Computed values

1. RhH(PF3)4* → RhH(PF3)3* + PF3* on NH-precovered Rh(111) (5.7 NH/nm²), 1.57 nm² cell: RPBE//rev-vdW-DF2 (remark: it binds differently on the clean surface; the clean surface's value is doubtful) E_TS(covered) − E_TS(clean), both relative to the gas phase 0.70 eV
2. decomposition of CH3OH* to CH3O* + H* over Ru(10-15) in the presence of coadsorbed cyclopentadienyl (Cp) at 1.8 nm⁻², 1.69 nm² cell: optB88-vdW//rev-vdW-DF2 (remark: the same calculation in rev-vdW-DF2 missed its lab check on clean surfaces' barriers; the clean surface's cell may differ in width) E_TS(covered) − E_TS(clean), both relative to the gas phase 0.31 eV
3. dissociation of adsorbed CH3CH2I into adsorbed CH2CH2I and H on CH2CHCHCH2-precovered Mo(110) (1.8 CH2CHCHCH2 per nm²), 1.12 nm² cell: rev-vdW-DF2 (remark: this method missed its lab check on clean surfaces' barriers; the layer has a lower arrangement that the search missed; the clean surface's value is doubtful; the saddle is mainly another motion than the bond's breaking; further bonds break past the saddle) E_TS(covered) − E_TS(clean), both relative to the gas phase 0.24 eV
4. the reaction (CH3)3CNH2* → CH3C(CH2)(CH3)NH2* + H* on Ir(111) precovered with 1.9 (EtCp) per nm², 1.61 nm² cell: rev-vdW-DF2 (remark: this method missed its lab check on clean surfaces' barriers; the clean surface's cell may differ in width) E_TS(covered) − E_TS(clean), both relative to the gas phase 0.54 eV